Simulation summary

Formula; Symmetry; Case; Method; Remark; Result
orthorhombic Mg2Cd3S4Se; Imm2; -0.75% biaxial strain in the (001) plane; BLYP; -; "strain energy per atom 0.495 meV per atom; average in-plane normal stress (+ tensile, − compressive) -0.418 GPa"
monoclinic Be2Zn2TeSe3; Pm; -1% biaxial strain in the (100) plane; r²SCAN+SOC; -; "strain energy per atom 1.996 meV per atom; average in-plane normal stress (+ tensile, − compressive) -1.530 GPa"
2H-silicon carbide; P63mc; +4.5% shear strain between [1-100] and [11-20]; PBEsol; -; "strain energy per atom 12.82 meV per atom; τ 8.819 GPa"
NaBO2; Cmc21; +3% uniaxial strain along [010]; r2SCAN; -; "strain energy per atom 2.270 meV per atom; applied uniaxial stress (σ > 0 for tension) 2.069 GPa"
Cu2HgSiSTe2Se; Cm; +2.4% shear strain between [001] and [010]; SOGGA; -; "strain energy per atom 1.051 meV per atom; τ 0.595 GPa"
triclinic Nb2MoO8; P1; +2.4% biaxial strain in the (001) plane; r2SCAN; -; "strain energy per atom 9.201 meV per atom; average in-plane normal stress (+ tensile, − compressive) 4.048 GPa"
cubic Cs3TeO4F; P-43m; -1.5% biaxial strain in the (111) plane; SevenNet-l3i5+D3(BJ) (machine-learned potential); -; "strain energy per atom 1.665 meV per atom; average in-plane normal stress (+ tensile, − compressive) -0.691 GPa"
monoclinic CdZn2Te3; Cc; -0.75% biaxial strain in the (001) plane; PBEsol; -; "strain energy per atom 0.988 meV per atom; average in-plane normal stress (+ tensile, − compressive) -0.713 GPa"
rhombohedral BaBiO3; R-3; +2.25% shear strain between [1-100] and [0001]; PET-OMAD-S (machine-learned potential); doubtful: the cells may differ in a second way, such as a distortion that only some of them made, so their differences needn't come from the stated change; "strain energy per atom 0.198 meV per atom; τ 0.908 GPa"
orthorhombic TiGeO4; Cmmm; -0.75% uniaxial strain along [001]; PBEsol; -; "strain energy per atom 0.790 meV per atom; applied uniaxial stress (σ > 0 for tension) -3.183 GPa"
Ba4SeTe3; Cmmm; -0.8% biaxial strain in the (001) plane; SevenNet-0 (machine-learned potential); -; "strain energy per atom 0.350 meV per atom; average in-plane normal stress (+ tensile, − compressive) -0.179 GPa"
monoclinic PbCd3S4; Cm; +1% biaxial strain in the (100) plane; MACE-MPA-0 (machine-learned potential); -; "strain energy per atom 0.998 meV per atom; average in-plane normal stress (+ tensile, − compressive) 0.572 GPa"